First-principles data

Hf4NiGe [I422] | r²SCAN | magnitude of e²qQ/h at the Ni site: 6.48 MHz | highest Ni NQR frequency: 3.24 MHz | main component Vzz of the EFG tensor at Ge: 8.70 ×10²¹ V/m² | EFG asymmetry parameter η at the Ge site: 0.00 | magnitude of e²qQ/h at the Ge site: 41.2 MHz | highest Ge NQR frequency: 6.87 MHz
CrB-type VB [Cmcm] | r²SCAN | magnitude of e²qQ/h at the B site: 0.107 MHz | highest B NQR frequency: 0.053 MHz